Computed values

We ran r²SCAN on the (1 1 0) face of γ''-FeN (d_slab = 6.0 Å) (remark: doubtful) and found that its CBM depth below vacuum is 5.09 eV.